First-principles data

compound; space group; case; method; remark; result; measured
the gas-phase dissociation AlH(OSiH3)⁺ → AlH + SiH3O⁺ (rearranged); -; -; ωB97M-V//ωB97X-D3(BJ); not checked against measurements; 0 K dissociation energy 3.39 eV; -
Cu solutes at the symmetric Σ7 (213̄0)[0001] tilt boundary in hcp Ru; -; boundary loaded with 1.64 solute atoms per nm²; RPBE; the same calculation in r2SCAN missed its lab check; ΔE_seg of the lowest-energy segregation site vs. the most stable bulk Ru site (negative = favourable) -0.62 eV; -
zinc-blende InP; F-43m; F on P's site, charge +2, F relaxed off the site, no free-carrier scattering, 1e20 defects/cm³; HSE06 (partly with r²SCAN force constants) + T-matrix and Boltzmann transport; "the same calculation in r2SCAN missed its lab check on dopants that give free carriers; rough, as a distortion around the defect is nearly unstable"; "mean phonon-defect scattering rate τ⁻¹ at 0.5 THz from the mass perturbation VM alone 0.00048 ns⁻¹; mean phonon-defect scattering rate τ⁻¹ at 1 THz from the mass perturbation VM alone 0.0093 ns⁻¹; mean phonon-defect scattering rate τ⁻¹ at 1.5 THz from the mass perturbation VM alone 0.070 ns⁻¹; mean phonon-defect scattering rate τ⁻¹ at 2 THz from the mass perturbation VM alone 0.39 ns⁻¹; mean phonon-defect scattering rate τ⁻¹ at 3 THz from the mass perturbation VM alone 0.33 ns⁻¹"; -
polar orthorhombic (Pca21) ZrO₂; -; (001) layer biaxially strained by -1%; r²SCAN+rVV10; -; "calculated density 6.119 g/cm³; effective phonon frequency of the polar modes 317 1/cm"; -
aqueous cleavage of the Sn-O bond of Sn(CH3)(OH)2-OSn(OH)2CH3 (a cluster model of a tin-oxo resist) by HO2⁻ (keeping its O-O bond); -; 3 added explicit waters, c(etchant) = 1 mol/L, via initial addition of the new group to the metal; B3LYP-D4/C-PCM; "this method missed its lab check; rough, as its top isn't a saddle; the metal has fewer neighbors than in many solids, so may react far more easily than its film; the metal may hold too few waters; ωB97M-V's barriers on metals are below measured ones; forms with a further bridge, which can be much lower, were left out"; Gibbs free energy rise ΔG (25 °C, between the two barrier-defining points of ωB97M-V) 31.5 kJ/mol; -
O-enriched TiN(001)/monoclinic HfO₂(010)/TiN(001) heterostructure (O excess of 7.5 nm⁻²); -; "Hf atom (bonded to 7 O at 2.04 to 2.38 Å; 2.1 Å from the defect's centre; 3.2 Å into the monoclinic HfO2(010) from the electrode's outer plane) at an O vacancy (2.1 Å into the monoclinic HfO2(010) from the electrode's outer plane) in a stack"; LAK ΔSCF on r²SCAN geometries; "atoms' shifts narrowly missed their lab check; one small model of the interface; includes a wider rearrangement of the stack; the shift's zero is unsure by a few tenths of an eV; the frozen core made Hf's shifts 21% too large in test molecules"; binding-energy shift of the Hf 4f photoelectron line from its mean position in defect-free m-HfO₂(010) at 3–5.5 Å from the metal 0.38 eV; -
amorphous SiO2 with 4.1 OH per nm²; -; "C atom (in a molecule with no bond to the surface; bonded to 2 H, C and I) of intact adsorbed EtI, coverage 0.69 per nm²"; r²SCAN ΔSCF on r²SCAN+rVV10 geometries; "its lab check passed, but had no case like this; one small patch, and a learned potential made the glass; the surface is metastable, as it has a lower form"; C 1s binding energy (referenced to the vacuum level of the adsorbate-free surface, calibrated to one measured line) 291.03 eV; -
rutile-type NiF₂; -; -; rev-vdW-DF2; "open d shells are described poorly without a U; only collinear orders in a small cell were searched"; "net moment m per formula unit 0.00 μB; largest atomic magnetic moment 1.60 μB"; ordered moment 2 μB (tetragonal, for Ni, 23 K)
reactant complex of the gas-phase abstraction Mo(PhEt)2 + H → Mo(cyclo[C(CH2CH2)CHCHCHCHCH])(PhEt) + H2; -; "doublet; PhEt: ethylbenzene"; ωB97M-V//ωB97X-D3(BJ); not checked against measurements; enthalpy relative to the separated reactants at 298 K 0.5 kJ/mol; -
NiSi; Pnma; O substituting for Ni in an off-center position; LAK + defect scattering theory; not checked against measurements; average residual resistivity per at.% over crystal directions, dilute limit 22.1 μΩ cm per at.%; -
interstitial F in amorphous In2O3; -; Fermi level at the conduction band minimum, against ½F2; DD-PBE0; "a learned potential made the glass; not checked against measurements"; standard deviation of the formation energy over sites, charge state -1 0.31 eV; -
β-Si₃N₄; -; Mg_Si, neutral charge state, spin magnetic moment 2 μB; HSE06 hybrid DFT; "its small supercell probably lowers the symmetry; the force constants are rough"; "minimum principal value of the onsite force-constant tensor Φii of the magnesium atom 12.1 eV/Å²; Mg self-force constant in the principal direction of intermediate stiffness 17.3 eV/Å²; maximum principal value of the onsite force-constant tensor Φii of the magnesium atom 23.3 eV/Å²"; -